DFT results

At the r2SCAN level, a neutral As monovacancy (site 2 of 3) in In6P2As3Sb in C2 (simulation box of 36 atoms) shows an average outward breathing displacement of the defect's nearest neighbours of -0.133 angstrom and a maximum host-atom displacement of 0.921 angstrom. According to r2SCAN, a neutral B vacancy in PbGaBO4 in Pnma (28-atom cell) has an average outward breathing displacement of the defect's nearest neighbours of 0.262 angstrom and a maximum host-atom displacement of 0.451 angstrom.